DFT results

We ran r²SCAN+D3(BJ) on Ir_Al in 3R-CuAlO2 (1 in 7) and found that its substitution energy is 7.15 eV.
When a (010) slab of FeIr5 (Cm) (4.1 Å film) is calculated with HSE06 hybrid DFT, the work function is 4.66 eV.
We ran HSE06 hybrid DFT on a (001) slab of Hf2Zr2C3 (P-1) (5.6 Å film) and found that its calculated band gap is 0.00 eV.
When chalcopyrite CuGaSe2 (I-42d) is calculated with HSE06 hybrid DFT, the calculated band gap is 1.36 eV. As measured, it has a band gap of 1.63 eV (chalcopyrite, 298 K).
We ran HSE06 hybrid DFT on Si substituting for Zn in LiNbO3-type ZnGeO3 (R3c) (1 in 8) and found that its calculated widest gap near the Fermi level is 2.105 eV and its calculated gap between filled and empty levels is 2.105 eV.
We ran DFT (PBEsol) on V_Sb⁰ in Y8Sb3PTe4 (R-3m) (32-atom cell) and found that its density of states within about 0.4 eV of the Fermi level is 0.443 states/eV per atom.
When a neutral Au-on-Co antisite in Hf5Co2Au (I4/mcm) (32-atom cell, from the pure elements) is calculated with DFT (PBEsol), the defect formation energy is 0.11 eV.
When Co2FeAl (Fm-3m) is calculated with PBEsol+DMFT, the largest lasting moment of a d shell in the paramagnet is 2.568 μB and the largest instantaneous moment of a d shell is 2.778 μB.
When Cd substituting for Pd in Rh7Pd (Fm-3m) (1 in 4) is calculated with r2SCAN meta-GGA, the substitution energy is 0.12 eV.
We ran HSE06+D3(BJ) on a neutral S vacancy in Ga2SeS (R-3m) (32-atom cell) and found that its calculated widest gap near the Fermi level is 0.881 eV and its calculated gap between filled and empty levels is 0.881 eV.
We ran r²SCAN+SOC on Hf2Ge (I4/mcm) and found that its density of states within about 0.4 eV of the Fermi level is 0.376 states/eV per atom.
We ran r²SCAN+SOC on SnSi8C (Cm) (remark: doubtful: it includes the strain energy of another functional's geometry) and found that its energy of formation is 0.20 eV per atom.
We ran DFT (PBEsol) on a (10-10) slab of La6AlSb2 (P-62m) (14.7 Å film) and found that its density of states within about 0.2 eV of the Fermi level is 1.458 states/eV per atom.
We ran r²SCAN+SOC on SrIn2I4 (C2/m) and found that its volume is 44.3 Å³ per atom.
When Po3Se (Im-3m) is calculated with PET-MAD-S 1.6 (machine-learned potential), the shear modulus (Hill average) is 8.37 GPa, the Young's modulus (Hill average) is 23.82 GPa, the highest zone-centre vibration of the computed cell is 96.45 cm⁻¹, the energy of mixing from Po and Se in the Pm-3m structure is 7.435 meV/atom, the Poisson's ratio (Hill average) is 0.424 and the longitudinal speed of sound in a polycrystal is 2.677 km/s.
When V_Ag⁰ in Ag2TcI6 (R-3) (36-atom cell, from the pure elements) is calculated with r²SCAN+rVV10, the defect formation energy is 0.52 eV.